First-principles data

r²SCAN predicts that tetragonal Al₂PtNi₂CoMn₂ in P-4m2 has a Bader volume averaged over Mn sites of 10.6 Å3, a Bader volume averaged over Co sites of 15.9 Å3, a Bader volume averaged over Ni sites of 14.6 Å3, a Bader volume averaged over Pt sites of 23.0 Å3 and a Bader volume averaged over Al sites of 6.0 Å3.

r²SCAN gives tetragonal AlCo₄Mn₃ in I4/mmm a Bader volume averaged over Mn sites of 10.5 Å3, a Bader volume averaged over Co sites of 13.6 Å3 and a Bader volume averaged over Al sites of 5.5 Å3.